First-principles data

Formula	Symmetry	System	Theory	Highest filled 4f level in r2SCAN+U [eV]	Bottom of the unoccupied 4f states (r2SCAN+U) [eV]
SmBiO	P4/nmm, #129	U: 9, valence: 3	r²SCAN+U, with Sm³⁺ and U = 9 eV	-9.2	0.9
Eu2Si2O7	C2/m, #12	U: 5, valence: 3	r²SCAN+U, with Eu³⁺ and U = 5 eV	-3.4	2.3
EuMg2Bi2	P-3m1	U: 5, valence: 2	r²SCAN+U, with Eu²⁺ and U = 5 eV	-1.9	8.5
Ba2YbReO6	Fm-3m, #225	U: 5, valence: 3	r²SCAN+U, with Yb³⁺ and U = 5 eV	-5.2	0.5